Ag2 Sb1 Sn1 Te4 (P2/m, no. 10), neutral tellurium on the antimony site, supercell size: 32 atoms; MS0; average DOS within approximately ±0.4 eV of the Fermi level: 0.331 states/eV per atom
Cu1 Hf1 Zn1 (P31m, no. 157); r2SCAN; average DOS within approximately ±0.4 eV of the Fermi level: 0.559 states/eV per atom
Ag3Cu2 (R-3m), Mg substituting for Ag (next to 12 Ag), 1 in 21; PBEsol; average DOS within approximately ±0.4 eV of the Fermi level: 0.295 states/eV per atom
Zr3Co8In (P3m1), Fe substituting for Co (site 2 of 4), 1 in 24; PBEsol; average DOS within approximately ±0.4 eV of the Fermi level: 1.276 states/eV per atom; spin polarisation in the vicinity of the Fermi level: -21.99 %; M_tot per cell: 13.2 μB; maximum site-projected spin moment: 1.673 μB
Bi1 In1 Pt5 (P4/mmm, no. 123); PBEsol; average DOS within approximately ±0.4 eV of the Fermi level: 0.404 states/eV per atom
Al4 Cu3 Mn1 (P4/mmm, no. 123), neutral vacant copper site (next to 8 Al, 5 Cu and 1 Mn), supercell size: 32 atoms; PBEsol; average DOS within approximately ±0.4 eV of the Fermi level: 0.436 states/eV per atom; spin polarisation in the vicinity of the Fermi level: -35.74 %; M_tot per cell: 5.284 μB; maximum site-projected spin moment: 1.441 μB
Hf1 N6 Ta5 (P3̄m1, no. 164), neutral nitrogen interstitial, supercell size: 48 atoms; HSE06; average DOS within approximately ±0.4 eV of the Fermi level: 0.225 states/eV per atom
C5 N3 Zr8 (R3̄m, no. 166), boron substituting for carbon (site 2 of 3), site fraction 1/10; LDA; average DOS within approximately ±0.4 eV of the Fermi level: 0.240 states/eV per atom
Al3 Pt1 Ru2 (Cmmm, no. 65), zinc substituting for aluminum (14-fold site), site fraction 1/12; HSE06; average DOS within approximately ±0.4 eV of the Fermi level: 0.242 states/eV per atom
Pt2 Sn3 (P6₃/mmc, no. 194); r2SCAN+SOC; average DOS within approximately ±0.4 eV of the Fermi level: 0.307 states/eV per atom
In9Sn2Bi (P4/mmm), neutral Sn-on-In antisite (site 2 of 4), 24-atom cell; LDA; average DOS within approximately ±0.4 eV of the Fermi level: 0.493 states/eV per atom
La2Pt4GeSi3 (P-4m2); BEEF-vdW; average DOS within approximately ±0.4 eV of the Fermi level: 0.521 states/eV per atom
Ag1 S2 Tl1 (C2/m, no. 12); WC; average DOS within approximately ±0.4 eV of the Fermi level: 0.463 states/eV per atom
NbW3Se4Te4 (P3m1); OFR2 (remark: doubtful); average DOS within approximately ±0.4 eV of the Fermi level: 0.262 states/eV per atom
Cu1 Ga1 Mg4 (C2/c, no. 15), neutral gallium on the magnesium site (12-fold site), supercell size: 24 atoms; PBEsol; average DOS within approximately ±0.4 eV of the Fermi level: 0.362 states/eV per atom
As1 Ni5 Si1 (P4/mmm, no. 123); vdW-DF; average DOS within approximately ±0.4 eV of the Fermi level: 0.530 states/eV per atom